Relaxed structures from a DFT study of a neutral Pb atom on Ge's site in Cl-covered Ge(001)-2×1

They can include metastable forms and reference structures, such as a clean host or a free molecule. Learned potentials proposed many of the starting structures, and made any amorphous part.

A slab (Cl8Ge111H16Pb), relaxed in r2SCAN+rVV10 with the first 32 atoms held:
136
Lattice="11.3144 0 0 0 11.3144 0 0 0 35" pbc="T T F"
H 3.415 0.586 6
H 9.072 0.586 6
H 5.071 2.242 6
H 10.728 2.242 6
H 0.586 3.415 6
H 6.244 3.415 6
H 2.242 5.071 6
H 7.899 5.071 6
H 3.415 6.244 6
H 9.072 6.244 6
H 5.071 7.899 6
H 10.728 7.899 6
H 0.586 9.072 6
H 6.244 9.072 6
H 2.242 10.728 6
H 7.899 10.728 6
Ge 4.243 1.414 7
Ge 9.9 1.414 7
Ge 1.414 4.243 7
Ge 7.072 4.243 7
Ge 4.243 7.072 7
Ge 9.9 7.072 7
Ge 1.414 9.9 7
Ge 7.072 9.9 7
Ge 0 0 8.414
Ge 5.657 0 8.414
Ge 2.829 2.829 8.414
Ge 8.486 2.829 8.414
Ge 0 5.657 8.414
Ge 5.657 5.657 8.414
Ge 2.829 8.486 8.414
Ge 8.486 8.486 8.414
Ge 1.414 1.413 9.82
Ge 7.071 1.418 9.823
Ge 4.247 4.242 9.823
Ge 9.896 4.244 9.816
Ge 1.415 7.072 9.826
Ge 7.073 7.067 9.817
Ge 4.242 9.899 9.819
Ge 9.902 9.9 9.826
Ge 8.488 0.009 11.233
Ge 5.656 2.827 11.243
Ge 11.306 2.828 11.22
Ge 2.838 5.659 11.233
Ge 8.488 5.659 11.232
Ge 0.002 8.487 11.243
Ge 5.656 8.477 11.22
Ge 2.828 11.313 11.232
Ge 1.409 4.238 12.619
Ge 7.068 9.894 12.618
Ge 4.237 1.407 12.653
Ge 9.905 1.421 12.653
Ge 7.077 4.248 12.65
Ge 4.25 7.075 12.653
Ge 9.899 7.069 12.653
Ge 1.42 9.905 12.657
Ge 2.797 2.823 14.043
Ge 0.019 5.65 14.046
Ge 8.48 8.504 14.045
Ge 5.653 11.281 14.043
Ge 0.007 0.01 14.072
Ge 8.492 2.838 14.069
Ge 5.668 5.662 14.069
Ge 2.839 8.491 14.072
Ge 7.072 1.379 15.432
Ge 4.209 4.242 15.432
Ge 1.414 1.416 15.51
Ge 9.934 4.246 15.477
Ge 1.419 7.071 15.468
Ge 7.077 7.105 15.477
Ge 4.246 9.898 15.509
Ge 9.901 9.904 15.468
Ge 5.555 2.726 16.767
Ge 8.589 5.759 16.835
Ge 8.485 0.001 16.881
Ge 0.001 2.83 16.94
Ge 2.83 5.656 16.881
Ge 0.019 8.504 16.877
Ge 5.66 8.485 16.939
Ge 2.817 11.301 16.938
Ge 4.242 1.412 18.324
Ge 9.907 1.364 18.333
Pb 7.047 4.218 18.332
Ge 1.438 4.266 18.327
Ge 4.193 7.077 18.333
Ge 9.955 7.125 18.325
Ge 1.396 9.881 18.332
Ge 7.095 9.922 18.327
Ge 5.692 0.031 19.745
Ge 2.861 2.863 19.745
Ge 0.032 5.686 19.745
Ge 8.516 8.517 19.745
Ge 2.786 8.47 19.754
Ge 11.3 11.271 19.754
Ge 8.557 2.691 19.86
Ge 5.521 5.729 19.86
Ge 1.42 1.419 21.078
Ge 9.936 4.24 21.11
Ge 7.07 7.107 21.11
Ge 4.249 9.905 21.077
Ge 7.075 1.374 21.296
Ge 4.204 4.246 21.296
Ge 1.411 7.068 21.26
Ge 9.898 9.897 21.26
Ge 2.834 0.004 22.459
Ge 0.037 2.839 22.491
Ge 8.483 5.653 22.459
Ge 5.668 8.522 22.491
Ge 5.655 2.826 22.71
Ge 2.804 5.659 22.745
Ge 11.31 8.481 22.711
Ge 8.489 11.289 22.745
Ge 4.178 1.348 24.02
Ge 9.976 1.48 24.012
Ge 7.134 4.304 24.009
Ge 9.829 6.999 24.019
Ge 4.311 7.145 24.012
Ge 1.482 9.967 24.006
Ge 1.354 4.181 24.069
Ge 7.011 9.839 24.069
Ge 0.527 0.52 25.271
Ge 2.314 2.298 25.295
Ge 8.999 3.342 25.266
Ge 10.773 5.127 25.288
Ge 6.172 6.17 25.266
Ge 7.957 7.943 25.288
Ge 3.349 9.011 25.27
Ge 5.127 10.798 25.295
Cl 5.613 0.009 27.322
Cl 2.84 2.783 27.323
Cl 8.457 2.801 27.276
Cl 5.631 5.627 27.276
Cl 11.275 5.651 27.313
Cl 8.482 8.445 27.312
Cl 2.803 8.474 27.28
Cl 11.306 11.289 27.281

A slab (Cl8Ge111H16Pb), relaxed in r2SCAN+rVV10 with the first 32 atoms held:
136
Lattice="11.3144 0 0 0 11.3144 0 0 0 35" pbc="T T F"
H 3.415 0.586 6
H 9.072 0.586 6
H 5.071 2.242 6
H 10.728 2.242 6
H 0.586 3.415 6
H 6.244 3.415 6
H 2.242 5.071 6
H 7.899 5.071 6
H 3.415 6.244 6
H 9.072 6.244 6
H 5.071 7.899 6
H 10.728 7.899 6
H 0.586 9.072 6
H 6.244 9.072 6
H 2.242 10.728 6
H 7.899 10.728 6
Ge 4.243 1.414 7
Ge 9.9 1.414 7
Ge 1.414 4.243 7
Ge 7.072 4.243 7
Ge 4.243 7.072 7
Ge 9.9 7.072 7
Ge 1.414 9.9 7
Ge 7.072 9.9 7
Ge 0 0 8.414
Ge 5.657 0 8.414
Ge 2.829 2.829 8.414
Ge 8.486 2.829 8.414
Ge 0 5.657 8.414
Ge 5.657 5.657 8.414
Ge 2.829 8.486 8.414
Ge 8.486 8.486 8.414
Ge 1.416 1.415 9.826
Ge 7.076 1.396 9.818
Ge 4.244 4.244 9.831
Ge 9.918 4.238 9.811
Ge 1.397 7.075 9.818
Ge 7.071 7.07 9.825
Ge 4.239 9.918 9.811
Ge 9.9 9.899 9.832
Ge 2.826 0.002 11.243
Ge 0.003 2.826 11.243
Ge 5.66 2.799 11.223
Ge 2.8 5.659 11.223
Ge 8.516 5.656 11.212
Ge 5.656 8.515 11.212
Ge 11.312 8.488 11.255
Ge 8.489 11.311 11.255
Ge 7.176 4.148 12.568
Ge 4.149 7.175 12.568
Ge 4.24 1.409 12.669
Ge 9.923 1.402 12.67
Ge 1.41 4.239 12.669
Ge 9.895 7.065 12.67
Ge 1.403 9.921 12.67
Ge 7.067 9.894 12.669
Ge 0.008 0.007 14.094
Ge 2.793 2.792 14.09
Ge 8.522 2.807 14.085
Pb 5.668 5.667 14.1
Ge 11.308 5.65 14.086
Ge 2.808 8.521 14.085
Ge 8.508 8.507 14.093
Ge 5.652 11.307 14.086
Ge 1.401 1.4 15.534
Ge 7.07 1.414 15.484
Ge 9.901 4.245 15.527
Ge 1.415 7.069 15.485
Ge 4.247 9.9 15.526
Ge 9.916 9.914 15.493
Ge 4.139 4.137 15.596
Ge 7.179 7.178 15.643
Ge 8.484 0.003 16.9
Ge 5.655 2.792 16.933
Ge 2.793 5.654 16.934
Ge 0.004 8.483 16.9
Ge 11.313 2.832 16.959
Ge 8.524 5.66 16.995
Ge 5.661 8.523 16.995
Ge 2.833 11.312 16.959
Ge 9.875 1.396 18.345
Ge 7.048 4.222 18.347
Ge 4.223 7.047 18.347
Ge 1.396 9.875 18.346
Ge 4.269 1.411 18.377
Ge 1.412 4.268 18.378
Ge 9.952 7.093 18.377
Ge 7.094 9.951 18.378
Ge 5.689 0.032 19.806
Ge 8.453 2.8 19.766
Ge 2.858 2.857 19.768
Ge 5.627 5.626 19.766
Ge 0.033 5.688 19.807
Ge 2.801 8.452 19.766
Ge 8.52 8.519 19.767
Ge 11.284 11.284 19.758
Ge 1.412 1.412 21.087
Ge 9.889 4.241 21.103
Ge 7.072 7.072 21.088
Ge 4.242 9.889 21.103
Ge 7.075 1.426 21.287
Ge 4.243 4.243 21.272
Ge 1.427 7.074 21.288
Ge 9.903 9.903 21.271
Ge 11.312 2.824 22.471
Ge 8.476 5.657 22.479
Ge 5.658 8.476 22.479
Ge 2.824 11.312 22.472
Ge 8.49 0.001 22.725
Ge 5.657 2.837 22.732
Ge 2.837 5.656 22.732
Ge 0.002 8.49 22.725
Ge 4.175 1.348 24.02
Ge 9.969 1.478 24.029
Ge 1.349 4.174 24.02
Ge 7.133 4.314 24.038
Ge 9.834 7.007 24.021
Ge 4.315 7.132 24.038
Ge 7.008 9.833 24.021
Ge 1.479 9.968 24.029
Ge 0.526 0.526 25.284
Ge 2.306 2.305 25.277
Ge 9.012 3.354 25.278
Ge 10.793 5.135 25.272
Ge 6.187 6.186 25.297
Ge 7.968 7.967 25.281
Ge 3.354 9.011 25.278
Ge 5.135 10.792 25.272
Cl 0.004 0.005 27.304
Cl 5.662 0.005 27.289
Cl 2.84 2.838 27.291
Cl 8.495 2.833 27.3
Cl 0.009 5.662 27.289
Cl 5.67 5.67 27.319
Cl 2.832 8.493 27.299
Cl 8.502 8.501 27.294
